{"formula": "LaIrSi3", "sg": "I4mm", "xc": "DFT-HSE06", "computed electronic band gap [eV]": 0.0, "experiment": "band gap 0 eV (a metal, no gap)"}
{"formula": "SrCuAgGeS3Se", "sg": "P1", "case": "at 4 GPa", "xc": "BEEF-vdW", "computed electronic band gap [eV]": 0.6}
{"formula": "Mg2Zn3Se4Te", "sg": "Imm2", "xc": "TPSSh", "computed electronic band gap [eV]": 2.1}
{"formula": "sodium bismuth titanate (NaBiTi2O6)", "sg": "P4mm", "xc": "PBE0", "computed electronic band gap [eV]": 4.7, "experiment": "Na0.5Bi0.5TiO3 (alloy, R3c): optical gap 3.03 eV (ceramic, direct-gap Tauc extrapolation, UV-visible Tauc plot)"}
{"formula": "In5N2PAs2", "sg": "Cm", "xc": "TASK", "computed electronic band gap [eV]": 0.0}
{"formula": "TiNbZr4Zn6", "sg": "I4/mmm", "xc": "DFT-HSE06", "computed electronic band gap [eV]": 0.0}
{"formula": "SnPbGe2Te6", "sg": "P312", "case": "-1% biaxial strain in the (0001) plane", "xc": "r2SCAN+SOC", "computed electronic band gap [eV]": 0.0}
{"formula": "Zn4SeS2Te", "sg": "Cm", "case": "+1.2% uniaxial strain along [100]", "xc": "DD-RSH-CAM", "computed electronic band gap [eV]": 2.0}